Simulation summary

r2SCAN gives FeAl3N4 in P-43m, #215 (temperature: 300) (remark: without scattering by spins) a largest principal value of the r2SCAN BTE lattice thermal conductivity tensor at 300 K of 136.55 W m⁻¹ K⁻¹, an isotropic average of the lattice thermal conductivity tensor at 300 K without isotopic disorder (phonon Boltzmann equation, r2SCAN meta-GGA) of 138.96 W m⁻¹ K⁻¹, a BTE-calculated LTC along the a axis at 300 K using r2SCAN of 136.55 W m⁻¹ K⁻¹, a r2SCAN lattice thermal conductivity κL in the b direction at 300 K from the phonon Boltzmann equation of 136.55 W m⁻¹ K⁻¹ and a r2SCAN BTE lattice thermal conductivity along c at 300 K of 136.55 W m⁻¹ K⁻¹.
r2SCAN gives ZnWN2 in P6_3/mmc, #194 a largest principal value of the r2SCAN BTE lattice thermal conductivity tensor at 300 K of 22.28 W m⁻¹ K⁻¹.
r2SCAN predicts that ZrGeO4 in I41/amd (temperature: 300) has a largest principal value of the r2SCAN BTE lattice thermal conductivity tensor at 300 K of 15.48 W m⁻¹ K⁻¹, an isotropic average of the lattice thermal conductivity tensor at 300 K without isotopic disorder (phonon Boltzmann equation, r2SCAN meta-GGA) of 14.05 W m⁻¹ K⁻¹, a proportion of heat-carrying phonon scattering due to four-phonon interactions in an r2SCAN BTE calculation at 300 K of 5.0 %, a thermal-conductivity-weighted median phonon mean free path at 300 K from r2SCAN BTE calculations of 35.3 nm, a BTE-calculated LTC along the a axis at 300 K using r2SCAN of 13.01 W m⁻¹ K⁻¹ and a r2SCAN lattice thermal conductivity κL in the b direction at 300 K from the phonon Boltzmann equation of 13.01 W m⁻¹ K⁻¹.
r2SCAN gives KLaSn2Te2O12 in P312, #149 (temperature: 300) a largest principal value of the r2SCAN BTE lattice thermal conductivity tensor at 300 K of 5.53 W m⁻¹ K⁻¹, an isotropic average of the lattice thermal conductivity tensor at 300 K without isotopic disorder (phonon Boltzmann equation, r2SCAN meta-GGA) of 4.03 W m⁻¹ K⁻¹, a proportion of heat-carrying phonon scattering due to four-phonon interactions in an r2SCAN BTE calculation at 300 K of 5.3 %, a thermal-conductivity-weighted median phonon mean free path at 300 K from r2SCAN BTE calculations of 22.4 nm, a BTE-calculated LTC along the a axis at 300 K using r2SCAN of 5.53 W m⁻¹ K⁻¹ and a r2SCAN lattice thermal conductivity κL in the b direction at 300 K from the phonon Boltzmann equation of 5.53 W m⁻¹ K⁻¹.
r2SCAN gives Ag4CdSi2Te7 in C2 (temperature: 300) a largest principal value of the r2SCAN BTE lattice thermal conductivity tensor at 300 K of 0.67 W m⁻¹ K⁻¹, an isotropic average of the lattice thermal conductivity tensor at 300 K without isotopic disorder (phonon Boltzmann equation, r2SCAN meta-GGA) of 0.64 W m⁻¹ K⁻¹, a proportion of heat-carrying phonon scattering due to four-phonon interactions in an r2SCAN BTE calculation at 300 K of 25.5 %, a thermal-conductivity-weighted median phonon mean free path at 300 K from r2SCAN BTE calculations of 59.0 nm, a BTE-calculated LTC along the a axis at 300 K using r2SCAN of 0.62 W m⁻¹ K⁻¹ and a r2SCAN lattice thermal conductivity κL in the b direction at 300 K from the phonon Boltzmann equation of 0.67 W m⁻¹ K⁻¹.
r2SCAN gives NaGa4N4H in P3m1, #156 (temperature: 300) a largest principal value of the r2SCAN BTE lattice thermal conductivity tensor at 300 K of 57.14 W m⁻¹ K⁻¹, an isotropic average of the lattice thermal conductivity tensor at 300 K without isotopic disorder (phonon Boltzmann equation, r2SCAN meta-GGA) of 42.07 W m⁻¹ K⁻¹, a proportion of heat-carrying phonon scattering due to four-phonon interactions in an r2SCAN BTE calculation at 300 K of 8.0 %, a thermal-conductivity-weighted median phonon mean free path at 300 K from r2SCAN BTE calculations of 78.0 nm, a BTE-calculated LTC along the a axis at 300 K using r2SCAN of 57.14 W m⁻¹ K⁻¹ and a r2SCAN lattice thermal conductivity κL in the b direction at 300 K from the phonon Boltzmann equation of 57.14 W m⁻¹ K⁻¹.
r2SCAN gives MgBeO2 in I-42d, #122 (temperature: 300) a largest principal value of the r2SCAN BTE lattice thermal conductivity tensor at 300 K of 34.55 W m⁻¹ K⁻¹, an isotropic average of the lattice thermal conductivity tensor at 300 K without isotopic disorder (phonon Boltzmann equation, r2SCAN meta-GGA) of 34.17 W m⁻¹ K⁻¹, a proportion of heat-carrying phonon scattering due to four-phonon interactions in an r2SCAN BTE calculation at 300 K of 2.7 %, a thermal-conductivity-weighted median phonon mean free path at 300 K from r2SCAN BTE calculations of 50.3 nm, a BTE-calculated LTC along the a axis at 300 K using r2SCAN of 34.55 W m⁻¹ K⁻¹ and a r2SCAN lattice thermal conductivity κL in the b direction at 300 K from the phonon Boltzmann equation of 34.55 W m⁻¹ K⁻¹.
r2SCAN+rVV10 gives Cd4Te3S in Pmm2, #25 a largest principal value of the r2SCAN BTE lattice thermal conductivity tensor at 300 K of 3.64 W m⁻¹ K⁻¹.
r2SCAN gives CaHfNi2Sb2 in P-4m2, #115 (temperature: 300) a largest principal value of the r2SCAN BTE lattice thermal conductivity tensor at 300 K of 6.20 W m⁻¹ K⁻¹, an isotropic average of the lattice thermal conductivity tensor at 300 K without isotopic disorder (phonon Boltzmann equation, r2SCAN meta-GGA) of 5.94 W m⁻¹ K⁻¹, a proportion of heat-carrying phonon scattering due to four-phonon interactions in an r2SCAN BTE calculation at 300 K of 4.7 %, a thermal-conductivity-weighted median phonon mean free path at 300 K from r2SCAN BTE calculations of 26.8 nm, a BTE-calculated LTC along the a axis at 300 K using r2SCAN of 6.20 W m⁻¹ K⁻¹ and a r2SCAN lattice thermal conductivity κL in the b direction at 300 K from the phonon Boltzmann equation of 6.20 W m⁻¹ K⁻¹.
r2SCAN gives CeHf7O16 in P1, #1 (temperature: 300) a largest principal value of the r2SCAN BTE lattice thermal conductivity tensor at 300 K of 6.31 W m⁻¹ K⁻¹, an isotropic average of the lattice thermal conductivity tensor at 300 K without isotopic disorder (phonon Boltzmann equation, r2SCAN meta-GGA) of 5.78 W m⁻¹ K⁻¹, a proportion of heat-carrying phonon scattering due to four-phonon interactions in an r2SCAN BTE calculation at 300 K of 5.9 %, a thermal-conductivity-weighted median phonon mean free path at 300 K from r2SCAN BTE calculations of 32.3 nm, a BTE-calculated LTC along the a axis at 300 K using r2SCAN of 5.72 W m⁻¹ K⁻¹ and a r2SCAN lattice thermal conductivity κL in the b direction at 300 K from the phonon Boltzmann equation of 5.98 W m⁻¹ K⁻¹.
r2SCAN+rVV10 predicts that Ba3AlSb3 in Cmce, #64 has a largest principal value of the r2SCAN BTE lattice thermal conductivity tensor at 300 K of 1.25 W m⁻¹ K⁻¹.
r2SCAN+rVV10 gives CsDySb2Te5 in Pnma, #62 (temperature: 300) a largest principal value of the r2SCAN BTE lattice thermal conductivity tensor at 300 K of 0.95 W m⁻¹ K⁻¹, an isotropic average of the lattice thermal conductivity tensor at 300 K without isotopic disorder (phonon Boltzmann equation, r2SCAN meta-GGA) of 0.54 W m⁻¹ K⁻¹, a proportion of heat-carrying phonon scattering due to four-phonon interactions in an r2SCAN BTE calculation at 300 K of 11.0 %, a thermal-conductivity-weighted median phonon mean free path at 300 K from r2SCAN BTE calculations of 7.6 nm, a BTE-calculated LTC along the a axis at 300 K using r2SCAN of 0.34 W m⁻¹ K⁻¹ and a r2SCAN lattice thermal conductivity κL in the b direction at 300 K from the phonon Boltzmann equation of 0.95 W m⁻¹ K⁻¹.